r2SCAN+rVV10 run on Sn adsorbed on free-standing single-layer 2H-MoSe2 (remark: not checked against measurements) finished: formation energy of the neutral defect relative to α-Sn = 2.34 eV